{"formula": "the aqueous reaction Br2 + Ge(OH)2(SiH3)2 → GeBr(OH)2(SiH3) + SiH3Br", "case": "undissociated molecules at 1 mol/L in pure water, no explicit solvent", "xc": "DLPNO-CCSD(T)/CBS//B3LYP-D4 plus ωB97M-V/SMD solvation", "remark": "checked against only a few measurements", "Gibbs energy of reaction at 25 °C [kJ/mol]": -269.2}
{"formula": "aq. reaction producing Si(NH2)3(ONH2) + SiH3(NH2) from NH2OH + Si(NH2)3(NHSiH3)", "case": "purely implicit solvation in pure water, undissociated molecules at 1 M", "xc": "ωB97M-V/C-PCM//B3LYP-D4", "remark": "checked against only a few measurements", "Gibbs energy of reaction at 25 °C [kJ/mol]": -28.1}
{"formula": "the aqueous reaction H3PO4 + Si(OH)(OSiH3)3 → Si(OH)(OSiH3)2(OP(O)(OH)2) + SiH3(OH)", "case": "undissociated molecules at 1 mol/L in pure water, no explicit solvent", "xc": "ωB97M-V/SMD//B3LYP-D4", "remark": "checked against only a few measurements", "Gibbs energy of reaction at 25 °C [kJ/mol]": 7.9, "electronic energy of reaction [kJ/mol]": -0.2}
{"formula": "aq. reaction producing H2O + Ge(OSiH3)4 from H2O2 + Ge(SiH3)(OSiH3)3", "case": "purely implicit solvation in pure water, undissociated molecules at 1 M", "xc": "ωB97M-V/SMD//B3LYP-D4", "remark": "checked against only a few measurements", "Gibbs energy of reaction at 25 °C [kJ/mol]": -431.9, "electronic energy of reaction [kJ/mol]": -444.8}
{"formula": "the aqueous reaction HF + Zn(OH)(OSn(OH)3)(H2O)2 → SnF(OH)3 + Zn(OH)2(H2O)2", "case": "undissociated molecules at 1 mol/L in pure water, no explicit solvent", "xc": "ωB97M-V/C-PCM//B3LYP-D4", "remark": "checked against only a few measurements", "Gibbs energy of reaction at 25 °C [kJ/mol]": -11.2}
{"formula": "reaction of Ti(OH)3(OTi(OH)3) with H3PO4 in water to give Ti(OH)3(OP(O)(OH)2) and Ti(OH)4", "case": "purely implicit solvation in pure water, undissociated molecules at 1 M", "xc": "ωB97M-V/C-PCM//B3LYP-D4", "remark": "checked against only a few measurements", "Gibbs energy of reaction at 25 °C [kJ/mol]": 4.9}
{"formula": "aq. reaction producing H2O + Si(OH)(GeH3)2(SiH3) from H2O2 + SiH(GeH3)2(SiH3)", "case": "purely implicit solvation in pure water, undissociated molecules at 1 M", "xc": "ωB97M-V/SMD//B3LYP-D4", "remark": "checked against only a few measurements", "Gibbs energy of reaction at 25 °C [kJ/mol]": -395.1, "electronic energy of reaction [kJ/mol]": -411.1}
{"formula": "the aqueous reaction HF + Ti(OH)3(OTi(OH)3) → TiF(OH)3 + Ti(OH)4", "case": "undissociated molecules at 1 mol/L in pure water, no explicit solvent", "xc": "ωB97M-V/C-PCM//B3LYP-D4", "remark": "checked against only a few measurements", "Gibbs energy of reaction at 25 °C [kJ/mol]": -35.1}
{"formula": "formation of Sn(OH)3(CH3) and Sn(OH)4 from H2O and Sn(OH)2(CH3)(OSn(OH)3) in an aqueous medium", "case": "purely implicit solvation in pure water, undissociated molecules at 1 M", "xc": "ωB97M-V/C-PCM//B3LYP-D4", "remark": "checked against only a few measurements", "Gibbs energy of reaction at 25 °C [kJ/mol]": -2.3}
{"formula": "reaction H3PO4 + GaCl2(PH2)(H2O) → P(O)(OH)2(OGaCl2(H2O)) + PH3 in aqueous solution", "case": "purely implicit solvation in pure water, undissociated molecules at 1 M", "xc": "r2SCAN-D4/SMD//B3LYP-D4", "remark": "checked against only a few measurements", "Gibbs energy of reaction at 25 °C [kJ/mol]": -41.4}
{"formula": "aq. reaction producing CH3COOH + SiH(SiH3)2(OSiH3) from CH3C(O)OOH + SiH(SiH3)3", "case": "purely implicit solvation in pure water, undissociated molecules at 1 M", "xc": "r2SCAN-D4/SMD//B3LYP-D4", "remark": "checked against only a few measurements", "Gibbs energy of reaction at 25 °C [kJ/mol]": -458.5}
{"formula": "aq. reaction producing H2O + Si(GeH3)(SiH3)2(OSiH2OH) from H2O2 + Si(GeH3)(SiH3)2(SiH2OH)", "case": "purely implicit solvation in pure water, undissociated molecules at 1 M", "xc": "LC-ωPBE-D3(BJ)/SMD//B3LYP-D4", "remark": "checked against only a few measurements", "Gibbs energy of reaction at 25 °C [kJ/mol]": -487.0}
{"formula": "aq. reaction producing H2 + GeH2(OH)(SiH3) from H2O + SiH3(GeH3)", "case": "purely implicit solvation in pure water, undissociated molecules at 1 M", "xc": "r2SCAN-D4/SMD//B3LYP-D4", "remark": "checked against only a few measurements", "Gibbs energy of reaction at 25 °C [kJ/mol]": 2.9}
{"formula": "aqueous reaction Si(OH)3(CH=CH2) + H2O → CH2(=CH2) + Si(OH)4", "case": "purely implicit solvation in pure water, undissociated molecules at 1 M", "xc": "r2SCAN-D4/SMD//B3LYP-D4", "remark": "checked against only a few measurements", "Gibbs energy of reaction at 25 °C [kJ/mol]": -105.8}
{"formula": "aq. reaction producing SiH3(CH3) + SiF(OH)3 from HF + Si(OH)3(CH2SiH3)", "case": "purely implicit solvation in pure water, undissociated molecules at 1 M", "xc": "LC-ωPBE-D3(BJ)/SMD//B3LYP-D4", "remark": "checked against only a few measurements; the continuum hydrates HF too weakly", "Gibbs energy of reaction at 25 °C [kJ/mol]": -122.5}
{"formula": "reaction SiF3(N(SiH3)2) + H2O2 = SiF3(OOH) + SiH3(NHSiH3) (aqueous, as written)", "case": "purely implicit solvation in pure water, undissociated molecules at 1 M", "xc": "DLPNO-CCSD(T)/CBS//B3LYP-D4 plus ωB97M-V/SMD solvation", "remark": "checked against only a few measurements", "Gibbs energy of reaction at 25 °C [kJ/mol]": 0.7}